compound, space group, method, result
Ba2S, P-3m1, DFT (r2SCAN), elastic shear modulus 6 GPa; modulus of elasticity 17 GPa
Ca₇Ag₂₄CuF₄₈, "Cm, No. 8", DFT (r2SCAN), crystallographic density D_x 5.08 g cm⁻³; crystal binding energy relative to isolated atoms 3.60 eV/atom; density of states at the Fermi level 0.166 per eV per atom